Calculated properties

intermetallic Mn3CoNi2 in P-3m1, trigonal; r2SCAN; maximum local moment m_max 3.57 Bohr magnetons; Js 2.24 T; spin polarization ratio at the Fermi energy (absolute value) 100 %; E(lowest non-FM order) − E(FM) 138 meV per magnetic atom
Ca3AlO in Pm-3m; PBEsol; maximum local moment m_max 0.15 Bohr magnetons; Js 0.05 T; spin polarization ratio at the Fermi energy (absolute value) 5 %; E(lowest non-FM order) − E(FM) 6 meV per magnetic atom
Nb3O5F4 in P1, triclinic; r2SCAN+rVV10 (remark: the magnetic order is undecided); maximum local moment m_max 0.05 Bohr magnetons; Js 0.02 T; spin polarization ratio at the Fermi energy (absolute value) 8 %; E(lowest non-FM order) − E(FM) 0.0 meV per magnetic atom
titanium niobium boride (Ti2Nb5B) in Cmcm, orthorhombic; r2SCAN; maximum local moment m_max 0.56 Bohr magnetons; Js 0.00 T; spin polarization ratio at the Fermi energy (absolute value) 0.00 %; E(lowest non-FM order) − E(FM) -8 meV per magnetic atom